Simulation summary

According to r²SCAN+rVV10, the (001) surface of Co2Cu5 in C2/m (7.6 Å film) has a vacuum work function of 4.61 eV.